First-principles data

With GGA-PBEsol, we obtain for a sheet of GaBiSb6Se4Te8 a ΔE_mix vs. isostructural 2D BiSb3Se2Te4 and 2D GaSb3Se2Te4 of 3.339 meV atom⁻¹.